At the HSE level, the (100) surface plane of K4H3F (I4/mmm, #139) (film thickness 5.5 Å) shows a calculated minimum direct band gap of 3.978 eV.
At the GGA-PBEsol level, Si substituting for B in Sr3B2O6 (R-3c) (1 in 8) shows a substitution energy of 2.04 eV.
According to BEEF-vdW, BaSrHfSe4 (Pm) (remark: doubtful) has a hole conductivity effective mass (directional harmonic mean) of 1.382 m0.
At the HSE level, Bi substituting for Al in A15 Mo3Al (Pm-3n) (1 in 8) shows a substitution energy of 2.79 eV.
At the r²SCAN level, neutral antisite In on the Mg sublattice (next to 1 Ga, 7 In and 4 Mg) in Mg4In3Ga2 (C2/m, #12) (36-site supercell, all Δμ = 0 relative to the elemental phases) shows an E_form of 0.31 eV.
According to optB88-vdW, a neutral Ti vacancy (next to 7 Rh and 1 Ti) in Ti4Rh3 (R-3) (28-atom cell, Rh-rich) (remark: doubtful: it includes the strain energy of another functional's geometry) has an E_form of 0.53 eV.
Experimentally, K4BeP2 (R-3m) has a = 5.588, c = 25.132 Å. According to r²SCAN, K4BeP2 (R-3m) has a lattice parameter a of 5.568 Å and a unit cell dimension c of 25.17 Å.
At the HSE level, the (10-10) surface plane of Y3PdIn2Al3 (P-62m, #189) (film thickness 12.3 Å) (remark: doubtful: it includes the strain energy of another functional's geometry) shows a surface energy γ of 1.25 J/m².
According to r²SCAN, a neutral In vacancy in In4NPAs2 (P-42m, #111) (calculated in a cell of 32 atoms) has an average DOS within approximately ±0.4 eV of the Fermi level of 0.335 states/eV per atom.
At the GGA-PBEsol level, a neutral B vacancy in Fe3Ni20B6 (Fm-3m, #225) (calculated in a cell of 29 atoms) shows an average DOS within approximately ±0.4 eV of the Fermi level of 0.886 states/eV per atom, a spin polarisation of the electronic states near the Fermi level of -26.26 %, a M_tot per cell of 13.03 μ_B and a largest atomic spin magnetic moment of 3.072 μ_B.
According to r2SCAN+D4, a neutral Ag vacancy in Cs2AgF5 (P4/mmm, #123) (calculated in a cell of 32 atoms) has a largest atomic spin magnetic moment of 0.403 μ_B.
According to rVV10, an isolated sheet of In5GaTeSe5 (Cm, #8) (1 layer thick) has an electron effective mass m* of 0.16 m0.